## (110)-oriented Mo3Fe3C surface (space group #227)
r2SCAN results
E_surf: 2.80 J/m²

## Ba2NiUO6 (space group #225)
r2SCAN+U results
computed energy gap: 1.65 eV

## (001)-oriented PbHfS3 surface (space group #62)
r2SCAN+rVV10 results
E_surf: 0.30 J/m²

## Mg4VO5 (space group #12), temperature: 300, grain: 50
Boltzmann equation in r2SCAN+U results
remark: without scattering by spins
orientation-averaged phonon thermal conductivity at T = 300 K from r²SCAN+U Boltzmann transport calculations: 28.54 W m-1 K-1
r2SCAN+U BTE phonon thermal conductivity κ_ph in the direction of poorest heat conduction at 300 K: 21.40 W m-1 K-1
orientationally averaged lattice contribution to the thermal conductivity for a crystallite size of 50 nm at 300 K (DFT+U, r2SCAN functional): 14.0 W m-1 K-1